DFT results

* rhombohedral Rb₂Pb(SeO₃)₂ (space group R-3m, No. 166): DFT-r2SCAN formation enthalpy -1.37 eV atom⁻¹
* monoclinic Tl₂PuI₄Br₂ (space group C2/m, No. 12): r²SCAN+rVV10 formation enthalpy -1.07 eV atom⁻¹
* orthorhombic CsCuAmSe₃ (space group Cmcm, No. 63): r²SCAN+rVV10 formation enthalpy -1.28 eV atom⁻¹
* Hf6MoPd (space group I4/mmm): DFT-r2SCAN formation enthalpy -0.15 eV atom⁻¹
* KPu2F11 (space group Ibam): r²SCAN+U formation enthalpy -3.33 eV atom⁻¹
* YMgPtAg (space group F-43m): DFT-r2SCAN formation enthalpy -0.70 eV atom⁻¹
* Au2InSb (space group P-6m2): DFT-r2SCAN formation enthalpy -0.17 eV atom⁻¹
* tetragonal Sc₂CoPt (space group P4/mmm, No. 123): DFT-r2SCAN formation enthalpy -0.85 eV atom⁻¹
* tetragonal Fe₂TiGe (space group P4/mmm, No. 123): DFT-r2SCAN formation enthalpy -0.26 eV atom⁻¹
* orthorhombic CsLiCeO₃ (space group Cmcm, No. 63): DFT-r2SCAN formation enthalpy -2.73 eV atom⁻¹
* Sr5Bi2O2 (space group P4/mmm): r²SCAN+rVV10 formation enthalpy -1.97 eV atom⁻¹
* orthorhombic RhPdPtSn (space group Pmmm, No. 47): DFT-r2SCAN formation enthalpy -0.37 eV atom⁻¹
* CsCl3 (space group R-3m): r²SCAN+rVV10 formation enthalpy -1.33 eV atom⁻¹
* rhombohedral Sr₃Rh₂O₉ (space group R-3c, No. 167): DFT-r2SCAN formation enthalpy -1.76 eV atom⁻¹
* hexagonal LaNiSb (space group P6₃mc, No. 186): DFT-r2SCAN formation enthalpy -0.97 eV atom⁻¹
* triclinic KC₄O₃SF₉ (space group P-1, No. 2): r²SCAN+rVV10 formation enthalpy -1.66 eV atom⁻¹